Simulation summary

| crystal | symmetry | system | theory | remark | result |
|---|---|---|---|---|---|
| GaAs: GaAs with 1 B and 2 H added, and 1 Ga removed, in charge state −2, structure 3e314a | - | - | DFT (r2SCAN) | - | energy referenced to the starting point -0.60 eV |
| tetragonal MgGa2Se4 (magnesium gallium selenide) | I-4 | - | HSE06+D3 | - | net magnetization 0.0 μ_B/atom |
| Mo5N6 | P63/mcm | (11-21) surface | DFT (r2SCAN) | - | γ_surf 2.6 J/m2 |
| tetragonal Pr2FeCoSi6 | P4mm | (110) facet, spin polarization neglected | DFT (r2SCAN) | - | γ_surf 1.4 J/m2 |
| trigonal Cr2N (dichromium nitride) | P-31m | compare: mixture | PBEsol against the same mixture | - | PBEsol decomposition energy ΔE_decomp (compound minus competing-phase mixture) -141 meV per atom |
| Ruddlesden-Popper barium orthostannate | I4/mmm | - | r²SCAN+rVV10 | - | donor level depth EC − ED (hydrogenic model) 28.38 meV; donor Bohr radius 15.4 Å; ε_static (point-charge screening) 16.3 |
| Si: the Si(001) surface with 1 B, 1 P and 3 H added, and 1 Si removed, structure 93ce38 | - | - | DFT (r2SCAN) | - | energy referenced to the starting point -1.51 eV |
| AlGaIn2As4 on AlGaAsSb (ε = +0%) with cation-first stacking | - | - | PBE | positive if it keeps its carrier in the second material | ΔEv 0.253 eV; conduction-band offset ΔEc -0.276 eV |
| tetragonal Ac2MgSiAs | P4/nmm | - | DFT (r2SCAN) | - | net magnetization 0.0 μ_B/atom |
| LaAlF6 | R-3 | - | r²SCAN+rVV10 | - | net magnetization 0.0 μ_B/atom |
| LaPrMg4 | F-43m | - | DFT (r2SCAN) | - | atomic volume 28 Å^3/atom |
| MoS2: monolayer MoS2 with 1 Mo and 2 S removed, structure 6a38ce | - | - | PBEsol | - | energy referenced to the starting point -0.26 eV |